LDA run on In₆Se₃S₂ [C2/m, no. 12], point defect V_In[0] (next to 3 S), 33 atoms/cell (remark: doubtful) finished: electronic density of states near the Fermi level (within about 0.4 eV) = 0.196 states/eV per atom
PBEsol run on RhPtCuAl [F-43m, no. 216], point defect Ag_Cu, substituted fraction x = 1/8 finished: electronic density of states near the Fermi level (within about 0.4 eV) = 0.435 states/eV per atom
LDA run on Ge7Si5C2 [R3m], neutral C interstitial, 42-atom cell finished: electronic density of states near the Fermi level (within about 0.4 eV) = 0.168 states/eV per atom
r²SCAN+rVV10 run on Ti2MnFe [Fm-3m], neutral Fe-on-Mn antisite, 32-atom cell finished: electronic density of states near the Fermi level (within about 0.4 eV) = 0.643 states/eV per atom, DOS spin polarization near E_F = -58.89 %, M_tot per cell = 3.969 Bohr magnetons, maximum site-projected spin moment = 0.902 Bohr magnetons
PBEsol run on ScPt₂Si₂ [P4/nmm, no. 129] finished: electronic density of states near the Fermi level (within about 0.4 eV) = 0.431 states/eV per atom
HISS run on Ti₂Rh₃Cu [P-3m1, no. 164], point defect V_Rh[0] (next to 3 Cu, 6 Rh and 5 Ti), 36 atoms/cell finished: electronic density of states near the Fermi level (within about 0.4 eV) = 0.248 states/eV per atom
PBEsol+SOC run on Ni₃Cu₃Al₂ [P3m1, no. 156] finished: electronic density of states near the Fermi level (within about 0.4 eV) = 0.799 states/eV per atom, maximum site-projected spin moment = 0.600 Bohr magnetons, largest single-atom μ_orb (magnitude) = 0.050 Bohr magnetons
PBEsol run on LaRhGa3 [I4mm] finished: electronic density of states near the Fermi level (within about 0.4 eV) = 0.575 states/eV per atom